Computed values

| Crystal | System | Functional | Remark | Passivation reaction energy (negative if exothermic) exchanging atoms with N2 molecules and O2 molecules (Fermi level at mid-gap of amorphous InGaZnO4) [eV] |
|---|---|---|---|---|
| near-interfacial V_O with a neighboring 2 O → 2 N substitution in the a-SiO2/a-InGaZnO4 stack (model 2) | 6.6 Å deep in a-InGaZnO4, measured from interface 1 | HSE06 | one site in one model; a nearby site is lower; a lower state of another sort isn't counted; a lower structure may be missing; includes a wider rearrangement of the stack; an unsure charge correction; not checked against measurements | 3.44 |